First-principles data

At the r2SCAN+rVV10 level, polar orthorhombic (Pca21) HfO2 with Sn on 6.25% of the cation sites ((111) film at -2% biaxial strain, one quasi-random Hf30Sn2O64 cell, single domain, axis 1 the long one and 3 along the polarization as counted from fluorite) shows a clamped-ion piezoelectric constant e33 of 0.61 C/m², an internal-strain part of the piezoelectric constant e33 of -2.43 C/m² and a clamped-ion elastic constant C33 of 475 GPa.
According to r2SCAN+rVV10, polar orthorhombic Hf0.5Zr0.5O2 with Te substituting for 6.25% of the cations (fully relaxed (zero stress), one Hf15Zr15Te2O64 SQS realization, single ferroelectric domain, Voigt axes 1 ∥ long lattice vector and 3 ∥ P counted from fluorite) has a clamped-ion piezoelectric constant e33 of 0.65 C/m², an internal-strain part of the piezoelectric constant e33 of -1.75 C/m² and a clamped-ion elastic constant C33 of 426 GPa.